According to LDA, a 2D form of trigonal GaTlSSe (P3m1) (layer number N = 1) has a theoretical band-gap energy of 0.34 eV. At the PBEsol level, the orthorhombic AuZnGe2 (100) surface (Pmn21) (d_slab = 8.0 Å) (remark: doubtful: it includes the strain energy of another functional's geometry) shows a specific surface energy of 0.51 J/m².